DFT results

We ran HSE on Rh on Hf's site in HfZrO4 [Pc] (net spin 0 μB at charge -1 and 1 μB at charge -2) (remark: such barriers missed their lab check, and real ones can be far lower) and found that its Marcus capture barrier (electron capture at charge -1) is 0.06 eV.